{"formula": "the reaction Ti(N(CH3)2)3(Cp)* → Ti(N(CH3)2)3* + (Cp)* on Si-terminated C54-TiSi2(111) precovered with 7.7 CH3 per nm²", "case": "1.82 nm² cell", "xc": "optB88-vdW//rev-vdW-DF2", "remark": "the same calculation in rev-vdW-DF2 missed its lab check on clean surfaces' barriers; the surface itself rearranges; an adsorbed state may be short-lived; only an estimate, as no saddle converged", "transition-state energy relative to the adsorbed reactant [eV]": 2.12}
{"formula": "aqueous etch step in which H2O, aided by ethylenediamine (en), breaks the Si-O bond of the SiO2 model cluster Si(OSiH3)3-OH", "case": "3 additional explicit H₂O, etchant at 1 mol L⁻¹, associative reaction path", "xc": "r²SCAN-D4/SMD//B3LYP-D4", "remark": "this method missed its lab check", "Gibbs free energy barrier at 25 °C (largest rise from the reactants or any preceding minimum) [kJ mol⁻¹]": 54.4, "log10 of the Eyring rate constant per bond (s⁻¹) at 25 °C and 1 M etchant": 3.3}
{"formula": "BeO (wurtzite), Mg content 50% of cation sites", "case": "zero stress, one Be24Mg24O48 special quasirandom structure (SQS)", "xc": "HSE06 on r²SCAN+rVV10 geometries", "remark": "this method missed its lab check", "calculated band gap Eg (counting any defect levels) [eV]": 6.2}
{"formula": "amorphous Ga2O3", "case": "O atom (bonded to 3 Ga at 1.84 to 2.00 Å) (the 2nd highest in coupling of 3 such), defect-free quenched configuration #6", "xc": "r²SCAN with semicore states", "remark": "such values missed their lab check; a learned potential made the glass", "C_Q(¹⁷O) [MHz]": 5.90}
{"formula": "ferroelectric LiNbO3", "case": "Fe(Li) center", "xc": "r2SCAN", "N_unpaired (q = +7)": 4, "N_unpaired (q = +4)": 3, "N_unpaired (q = +2)": 5, "N_unpaired (q = +1)": 4, "N_unpaired (q = 0)": 3, "N_unpaired (q = -1)": 2}
{"formula": "amorphous In2O3", "case": "O atom (bonded to 4 In; 3.28 Å from the defect) at an O vacancy (charge +2; the missing O was bonded to 3 In; nearest metals In at 2.3 Å, In at 2.3 Å, In at 2.6 Å, In at 3.0 Å and In at 3.5 Å)", "xc": "r2SCAN", "remark": "such values missed their lab check; a learned potential made the glass; includes a lasting rearrangement of the glass", "C_Q(¹⁷O) [MHz]": 2.21, "electric-field-gradient (EFG) asymmetry η": 0.42}
{"formula": "3C-SiC(001)-2×1 with H on all other surface sites", "case": "reaction NH3(g) → NH2* + H* (dissociative adsorption) at the two atoms of one dimer (bare Si and bare Si), 1.52 nm² simulation cell", "xc": "RPBE//r²SCAN+rVV10", "remark": "r2SCAN+rVV10 missed its lab check on barriers", "Ea (relative to the adsorbed state) [eV]": 0.78, "transition-state energy relative to the separated reactants [eV]": -0.30, "reverse barrier [eV]": 2.36}
{"formula": "cleavage of the Zr–O bond by H3PO4 in water for the Zr(OH)3-OZr(OH)3 cluster model of ZrO2", "case": "1 further explicit water, etchant at 1 mol/L, an alternative to the lowest path found, a path on which the metal first binds the new group", "xc": "ωB97M-V/C-PCM//B3LYP-D4", "remark": "this method missed its lab check; the metal has fewer neighbors than in many solids, so may react far more easily than its film; the metal may hold too few waters; ωB97M-V's barriers on metals are below measured ones; forms with a further bridge, which can be much lower, were left out", "Gibbs free energy barrier at 25 °C (largest rise from the reactants or any preceding minimum) [kJ mol⁻¹]": 91.5}
{"formula": "gaseous Ti(C15H21N3Si)(NMe2)2 (C15H21N3Si has SMILES Cc1c(C)c(C)[c-]([Si](C)(C)[N-]c2ncccn2)c1C)", "case": "from the crystal, s.g. P21/c, 8 f.u./primitive cell", "xc": "rev-vdW-DF2", "μ [D]": 1.68, "Ti-N bond length (avg.) [angstrom]": 1.962, "Ti-C bond length (avg.) [angstrom]": 2.403}
{"formula": "substitutional As on the Ta site 3.7 Å below the N-terminated ε-TaN(10-11) surface", "xc": "BEEF-vdW on rescaled rev-vdW-DF2 geometries", "remark": "the same calculation in rev-vdW-DF2 missed its lab check on pure metals; metastable, as a structure with a displaced host atom lies lower", "E_form(As_Ta) with respect to AsH3(g) − 3/2 H2(g) and solid Ta [eV]": 4.88}
{"formula": "a-Zr2Al2O7", "case": "one triplet O2 molecule, static geometry at the minimum-energy site of one simulation cell, centre 2.56 Å from the closest atom of the guest-free glass, closest contact O···Al = 2.24 Å", "xc": "r²SCAN+rVV10", "remark": "a learned potential made the glass; the search can miss sites where the gas takes an electron or reacts", "ω_harm of the guest (highest mode, fixed host) [1/cm]": 1500, "harmonic vibrational frequency of the guest's 2nd highest mode with the glass atoms frozen [1/cm]": 290, "guest harm. vib. freq. (3rd highest, glass fixed) [1/cm]": 260, "4th highest harmonic vibrational wavenumber of the guest in the rigid glass [1/cm]": 230, "5th highest harmonic vibrational wavenumber of the guest in the rigid glass [1/cm]": 210, "6th highest harmonic vibrational wavenumber of the guest in the rigid glass [1/cm]": 120}
{"formula": "C", "sg": "Fd-3m", "case": "interstitial O at the 30° Shockley partial, Burgers vector 1/6⟨112⟩, line along ⟨110⟩, glide plane (111), core structure: glide set, with its core atoms paired along the line, one defect per 10.1 Å of line", "xc": "HSE06 on r²SCAN geometries", "remark": "not checked against measurements", "thermodynamically stable defect charge state at the core, midgap Fermi level [e]": 0.00, "stable q (bulk site, EF − EV = Eg/2) [e]": 0.00}
{"formula": "amorphous indium gallium zinc oxide with an atomic ratio of In:Ga:Zn = 1:3:2", "case": "O atom (of those within 4 Å) whose 1s level changes most at an O vacancy (charge +2)", "xc": "LAK with a full core hole on r²SCAN geometries", "remark": "such values missed their lab check; a learned potential made the glass; some sites include a lasting rearrangement of the glass", "photon energy at which the O K-edge absorption cross-section rises to 0.25 Mb (mean of 33 sites, 1 eV broadening, calibrated on the experimental ZnO peak) [eV]": 532.07, "minimum O K-edge absorption onset over 33 sites (cross-section threshold 0.25 Mb, 1 eV broadening, calibrated to the measured ZnO peak) [eV]": 531.05, "33-site maximum of the O K-shell photoabsorption threshold Eth (0.25 Mb crossing, 1 eV smearing, calibrated to the experimental ZnO peak position) [eV]": 533.11, "spread (1 s.d.) of the X-ray absorption onset at the oxygen K edge among 33 sites [eV]": 0.50}
{"formula": "cubic Ni3Si", "sg": "Pm-3m", "case": "Nb(Si) center, chemical-potential range limited by precipitation of the pure elements or by vacancies forming spontaneously, without other compounds as competing phases", "xc": "optB86b-vdW on r²SCAN geometries", "remark": "not checked against measurements", "defect formation energy of dissolved Nb, Ni-rich chemical potentials, bulk Nb reference [eV]": -0.91, "defect formation energy of dissolved Nb, Si-rich chemical potentials, bulk Nb reference [eV]": 0.90}
{"formula": "clean m-ZrO2(001)", "case": "etch step *OH + *OH → *O + H2O(g) (H2O forming from OH and a neighbouring OH; once the site has reacted with 2 HBr), in-plane supercell area: 1.07 nm2", "xc": "HSE06-D3(BJ)//r²SCAN+rVV10", "remark": "not checked against measurements; the initial surface may have a lower form; the product is barely a minimum; the surface is metastable, as it has a lower form", "surface reaction energy before product desorption [eV]": 0.11}
{"formula": "loss of one H atom from adsorbed CH3OH to the Ir(211) surface, leaving CH3O* and H*, at a fluorine precoverage of 12.8 atoms per nm²", "case": "periodic surface cell of 1.09 square nanometres", "xc": "harmonic transition-state theory on r²SCAN+rVV10//rev-vdW-DF2", "remark": "the same calculation in rev-vdW-DF2 missed its lab check on clean surfaces' barriers; the barrier may be far too high, as the path may not begin at the reactant's lowest pose; any barrier to entering the layer is left out", "base-10 logarithm of the reaction probability per incident gas molecule at 300 °C, if not blocked by the layer": -4.1}